First-principles data

When F interstitial in amorphous Ga2O3 (charge -1, as a fluoride ion, with F bonded to Ga at 1.89 Å, Ga at 2.07 Å) is calculated with r²SCAN (remark: a learned potential made the glass), the highest harmonic wavenumber of the defect's atoms, with the host held is 446 cm-1 and the Bader charge of that F is -0.79 e.

When the F_O defect in a-In-Ga-Zn-O with a cation ratio of In:Ga:Zn = 1:3:2 (charge +1, as a fluoride ion, with F bonded to Ga at 1.99 Å, Ga at 2.04 Å, Ga at 2.12 Å) is calculated with r²SCAN (remark: a learned potential made the glass), the highest harmonic wavenumber of the defect's atoms, with the host held is 357 cm-1 and the Bader charge of that F is -0.80 e.

When the Cl_O defect in a-In-Ga-Zn-O with a cation ratio of In:Ga:Zn = 3:1:1 (charge +1, as a chloride ion, with Cl bonded to Ga at 2.30 Å, In at 2.57 Å, In at 2.63 Å, In at 2.81 Å) is calculated with r²SCAN (remark: a learned potential made the glass), the highest harmonic wavenumber of the defect's atoms, with the host held is 301 cm-1 and the Bader charge of that Cl is -0.65 e.

When the F_O defect in a-In-Ga-Zn-O with a cation ratio of In:Ga:Zn = 1:1:4 (charge -1, as a fluoride ion, with two electrons trapped near it, with F bonded to Zn at 2.01 Å, Zn at 2.07 Å, In at 2.30 Å) is calculated with r²SCAN (remark: a learned potential made the glass; in a larger cell the conduction band may take its electrons), the highest harmonic wavenumber of the defect's atoms, with the host held is 361 cm-1 and the Bader charge of that F is -0.81 e.

When a water molecule taken up intact or as two OH groups by an amorphous oxide of indium, gallium and zinc in the atomic ratio 1:2:1 (charge 0, as two hydroxyls, with O bonded to Ga at 1.92 Å, Ga at 2.03 Å, and O bonded to Ga at 1.92 Å, Ga at 2.03 Å) is calculated with r²SCAN (remark: a learned potential made the glass), the highest harmonic wavenumber of the defect's atoms, with the host held is 3606 cm-1 and the mean Bader charge of that O is -1.29 e.

When the F_O defect in a-In-Ga-Zn-O with a cation ratio of In:Ga:Zn = 2:3:1 (charge +1, as a fluoride ion, with F bonded to Ga at 2.06 Å, In at 2.18 Å) is calculated with r²SCAN (remark: a learned potential made the glass), the highest harmonic wavenumber of the defect's atoms, with the host held is 382 cm-1 and the Bader charge of that F is -0.81 e.

We ran r²SCAN on one added water molecule (whole or as two hydroxyls) in amorphous In-Ga oxide (In:Ga = 1:1) (charge 0, as two hydroxyls, with O bonded to In at 2.12 Å, In at 2.17 Å, and O bonded to Ga at 1.99 Å, Ga at 2.09 Å, In at 2.27 Å) (remark: a learned potential made the glass) and found that its highest harmonic wavenumber of the defect's atoms, with the host held is 3538 cm-1 and its mean Bader charge of that O is -1.27 e.

We ran r²SCAN on the Cl_O defect in amorphous InGaZnO4 with a low mass density of 5.24 g cm⁻³ (charge -1, as a chloride ion, with two electrons trapped near it, with Cl bonded to Zn at 2.48 Å, In at 2.56 Å, Zn at 2.71 Å) (remark: a learned potential made the glass; in a larger cell the conduction band may take its electrons) and found that its highest harmonic wavenumber of the defect's atoms, with the host held is 237 cm-1 and its Bader charge of that Cl is -0.69 e.

We ran r²SCAN on amorphous gallium zinc oxide (Ga:Zn = 2:1 in atomic ratio) with interstitial fluorine (charge -1, as a fluoride ion, with F bonded to Zn at 1.98 Å, Ga at 2.21 Å, Ga at 2.24 Å) (remark: a learned potential made the glass) and found that its highest harmonic wavenumber of the defect's atoms, with the host held is 420 cm-1 and its Bader charge of that F is -0.81 e.

We ran r²SCAN on amorphous indium zinc oxide (1:1 In:Zn) with one O replaced by F (charge +1, as a fluoride ion, with F bonded to In at 2.17 Å, In at 2.27 Å, In at 2.31 Å, In at 2.34 Å) (remark: a learned potential made the glass) and found that its highest harmonic wavenumber of the defect's atoms, with the host held is 372 cm-1 and its Bader charge of that F is -0.80 e.

When interstitial F in amorphous In-Ga-Zn oxide (In:Ga:Zn = 4:1:1) (charge -1, as a fluoride ion, with F bonded to In at 2.08 Å, In at 2.15 Å, In at 2.26 Å) is calculated with r²SCAN (remark: a learned potential made the glass), the highest harmonic wavenumber of the defect's atoms, with the host held is 501 cm-1 and the Bader charge of that F is -0.79 e.

When amorphous indium gallium oxide (In:Ga = 1:2 in atomic ratio) with interstitial fluorine (charge -1, as a fluoride ion, with F bonded to Ga at 1.87 Å, Ga at 2.00 Å) is calculated with r²SCAN (remark: a learned potential made the glass), the highest harmonic wavenumber of the defect's atoms, with the host held is 485 cm-1 and the Bader charge of that F is -0.80 e.

We ran r²SCAN on amorphous gallium zinc oxide (1:5 Ga:Zn) with one O replaced by Cl (charge -1, as a chloride ion, with two electrons trapped near it, with Cl bonded to Zn at 2.40 Å, Zn at 2.54 Å) (remark: a learned potential made the glass; the ion has left its site, so it's more like an interstitial near a neutral vacancy) and found that its highest harmonic wavenumber of the defect's atoms, with the host held is 231 cm-1 and its Bader charge of that Cl is -0.70 e.

We ran r²SCAN on amorphous indium gallium oxide (3:1 In:Ga) with one O replaced by Cl (charge -1, as a chloride ion, with two electrons trapped near it, with Cl bonded to In at 2.51 Å, In at 2.53 Å, In at 2.53 Å, In at 2.60 Å) (remark: a learned potential made the glass; in a larger cell the conduction band may take its electrons) and found that its highest harmonic wavenumber of the defect's atoms, with the host held is 319 cm-1 and its Bader charge of that Cl is -0.64 e.

When a-In-Ga-Zn-O (In:Ga:Zn = 2:2:1) containing an Cl_i defect (charge -1, as a chloride ion, with Cl bonded to In at 2.60 Å, In at 2.61 Å, In at 2.65 Å, In at 2.86 Å) is calculated with r²SCAN (remark: a learned potential made the glass), the highest harmonic wavenumber of the defect's atoms, with the host held is 277 cm-1 and the Bader charge of that Cl is -0.66 e.

We ran r²SCAN on the N_O defect in a-In-Ga-Zn-O with a cation ratio of In:Ga:Zn = 3:1:2 (charge -1, as a nitride ion, with N bonded to In at 2.06 Å, In at 2.11 Å, In at 2.13 Å, In at 2.22 Å) (remark: a learned potential made the glass) and found that its highest harmonic wavenumber of the defect's atoms, with the host held is 700 cm-1 and its Bader charge of that N is -1.51 e.